Computed values

| Compound | Case | Functional | Remark | W Bader charge (ground state) [e] | q_Bader(W) with the core hole (hole charge included) [e] |
|---|---|---|---|---|---|
| bare W(110) | surface W atom (bonded to H and 10 W; level with the adsorbate-free surface's top heavy atom; one of 2 alike) beside the adsorbed product of the step OH* → O* + H* (earlier: OH is adsorbed alone), coverage 0.88 per nm² | r2SCAN on r2SCAN+rVV10 geometries | the product may have lower forms | 0.10 | -0.46 |